{"compound": "bare, unpassivated (110) GaAs", "system": "surface As atom (bonded to 3 Ga, and to B of the adsorbate; 0.2 Å below the adsorbate-free surface's top heavy atom) beside intact adsorbed BF3, surface concentration Γ = 0.74 nm⁻²", "method": "HSE06 ΔSCF on r2SCAN+rVV10 geometries", "remark": "its lab check passed, but had no case like this; its calibration, in a metal, may not carry over", "As 3d5/2 core ionization energy (relative to the vacuum level of the surface with no adsorbate, calibrated using one experimental peak) [eV]": 45.88}